DFT results

When the dissociation of adsorbed MoO2F into adsorbed MoO2 and F on O-precovered Mo(110) (10.7 O atoms per nm²) (surface cell area 1.12 nm²) is calculated with rev-vdW-DF2 (remark: the layer has a lower arrangement that the search missed; the barrier may be too high, as the path starts above the reactants' lowest state; the surface itself rearranges; the layer rearranges into a higher form than its reference, and a lower one may exist), the Mo-F separation at the saddle point for the dissociating bond is 3.67 Å, the magnitude of the imaginary frequency at the transition state in the rigid-slab approximation is 82 cm⁻¹, the net charge on the adsorbate at the saddle point (Bader partitioning) is -1.56 e and the ZPE difference between transition state and initial state is -0.01 eV.
When the transfer of one fluorine atom from adsorbed MoNF2 to the Mo/N-terminated β-Mo2N(001) surface to leave adsorbed MoNF is calculated with rev-vdW-DF2, the Mo-F separation at the saddle point for the dissociating bond is 2.83 Å, the magnitude of the imaginary frequency at the transition state in the rigid-slab approximation is 70 cm⁻¹, the net charge on the adsorbate at the saddle point (Bader partitioning) is -1.27 e and the ZPE difference between transition state and initial state is -0.03 eV.